First-principles data

PBEsol run on Sn3S2Te4, sheet finished: formation energy = -0.1 eV/atom
RPBE run on Ge3 Si3 Sn2 in P3m1 (remark: doubtful: it includes the strain energy of another functional's geometry) finished: formation energy = 0.1 eV/atom
PBE run on InGa3Al2As2Sb4 in Cm finished: formation energy = -0.2 eV/atom
PBEsol run on ZrTiNbN3 in Imm2 (remark: doubtful: it includes the strain energy of another functional's geometry) finished: formation energy = -1.7 eV/atom
PET-MAD-S 1.6 (machine-learned potential) run on InGaAlPAs2 in Cc finished: formation energy = -0.5 eV/atom
AM05 run on Cd1 Pb2 Se5 Sn1 Zn1 in Cm (remark: doubtful: it includes the strain energy of another functional's geometry) finished: formation energy = -0.5 eV/atom
PBE run on Ge1 Pd2 Pt2 Si3 in Pm finished: formation energy = -0.6 eV/atom
r2SCAN run on Cd1 Hg1 Mg1 Te4 Zn1 in Aem2 finished: formation energy = -0.6 eV/atom
r2SCAN run on Al1 Ga1 In3 P5 in Imm2 (remark: doubtful: it includes the strain energy of another functional's geometry) finished: formation energy = -0.5 eV/atom
AM05 run on Ca1 Cd4 Sb4 Sr1 in C2/m finished: formation energy = -0.4 eV/atom
PET-MAD-S 1.6+D3(BJ) (machine-learned potential) run on Ru2GeSi in P21 finished: formation energy = -0.5 eV/atom
r2SCAN run on ZrHfN2 in P4/mmm finished: formation energy = -1.9 eV/atom
PBE+D3(BJ) run on Br1 I7 Mg4 in P3m1 finished: formation energy = -1.4 eV/atom
PET-OMat-S (machine-learned potential) run on Al4 Mo1 Ti1 in P2/m finished: formation energy = -0.3 eV/atom
rSCAN run on Ca1 O6 Sn1 Sr1 Ti1 in Pmmm (remark: doubtful: it includes the strain energy of another functional's geometry) finished: formation energy = -2.9 eV/atom
PET-OMat-S (machine-learned potential) run on Al1 Cu1 Se2 in Amm2 (remark: doubtful: it includes the strain energy of another functional's geometry) finished: formation energy = -0.4 eV/atom